Simulation summary

Crystal; Symmetry; Case; Method; Remark; Result
Zr3O; P6_322; (11-21)-oriented surface; DFT-r2SCAN; on the first side of (11−21), next to Zr; "energy barrier for NH3 dissociation from the molecularly adsorbed state (r²SCAN) 0.56 eV; DFT-r2SCAN energy of side-by-side NH3 dissociation products -2.97 eV; TS energy for NH3 bond scission calculated with the r2SCAN meta-GGA -0.629 eV"
LaScSe3; Pnma; Hf-for-La substitution (Hf(La)); a hydrogen-like model (on r2SCAN's band mass); a hydrogen-like estimate; "donor level below the CBM 0.01 eV; energy separation between the deepest defect level and the nearest band edge 0.01 eV"